Computed values

1. C13H10N4O in P-1, No. 2: r2SCAN+rVV10 electron density-of-states effective mass 4.0 mₑ, CB effective density of states at room temperature 2e+20 cm⁻³, energy distance from the lowest conduction band to the next 0.11 eV, mdh* 18 mₑ, effective valence band density of states (300 K) 1.9e+21 cm⁻³, E(VB) − E(VB−1) 0.01 eV
2. C12H24Cl2CuMn2N4O8 in P-1: r2SCAN+rVV10 electron density-of-states effective mass 9.8 mₑ, CB effective density of states at room temperature 7.7e+20 cm⁻³, energy separation to the next conduction band of the same spin 1.74 eV, exchange splitting between the conduction band minima of the two spin channels 1.79 eV, hole eff. mass 28 mₑ, mdh* 15 mₑ
3. Tl3Pm2TbTe6 in C2/m, No. 12: r2SCAN+rVV10 electron density-of-states effective mass 2.3 mₑ, CB effective density of states at room temperature 8.9e+19 cm⁻³, energy distance from the lowest conduction band to the next 0.13 eV, hole eff. mass 0.22 mₑ, mdh* 0.21 mₑ, effective valence band density of states (300 K) 2.5e+18 cm⁻³
4. C2H2N10Rb2 in P21/c, No. 14: r2SCAN+rVV10 electron density-of-states effective mass 7.0 mₑ, CB effective density of states at room temperature 4.6e+20 cm⁻³, energy distance from the lowest conduction band to the next 0.00 eV, hole eff. mass 16 mₑ, mdh* 15 mₑ, effective valence band density of states (300 K) 1.4e+21 cm⁻³
5. Cs2UI6 in Fm-3m: r2SCAN+U electron density-of-states effective mass 18 mₑ, CB effective density of states at room temperature 2e+21 cm⁻³, energy separation to the next conduction band of the same spin 0.27 eV, hole eff. mass 5.7 mₑ, mdh* 7.7 mₑ, effective valence band density of states (300 K) 5.3e+20 cm⁻³
6. MgIn2Te2Se2 in C2, No. 5: r2SCAN+rVV10 electron density-of-states effective mass 0.19 mₑ, CB effective density of states at room temperature 2.1e+18 cm⁻³, energy distance from the lowest conduction band to the next 0.80 eV, hole eff. mass 0.47 mₑ, mdh* 1.3 mₑ, effective valence band density of states (300 K) 3.6e+19 cm⁻³
7. Pb4CmF11 in R3m, No. 160: r²SCAN electron density-of-states effective mass 13 mₑ, CB effective density of states at room temperature 1.2e+21 cm⁻³, energy separation to the next conduction band of the same spin 0.00 eV, exchange splitting between the conduction band minima of the two spin channels 0.04 eV, hole eff. mass 17 mₑ, mdh* 7.5 mₑ
8. monoclinic GaAlO3 in C2/m: r²SCAN electron density-of-states effective mass 0.35 mₑ, CB effective density of states at room temperature 5.2e+18 cm⁻³, energy distance from the lowest conduction band to the next 2.21 eV, hole eff. mass 3.5 mₑ, mdh* 4.7 mₑ, effective valence band density of states (300 K) 2.6e+20 cm⁻³